First-principles data

At the HSE06 on r2SCAN geometries level, an O atom (bonded to 3 In and 1 Ga; 3.58 Å from the defect) at an O vacancy holding two H (charge 0; as two H on metals; the missing O was bonded to 1 In and 2 Zn; nearest metals Zn at 1.9 Å, In at 2.1 Å, Zn at 2.1 Å, Zn at 2.8 Å and Zn at 3.0 Å) in non-crystalline In–Ga–Zn oxide with [In]:[Ga]:[Zn] = 5:1:6 (remark: such values missed their lab check; a learned potential made the glass; includes a lasting rearrangement of the glass) shows a ¹⁷O NMR quadrupolar coupling parameter C_Q of -1.87 MHz.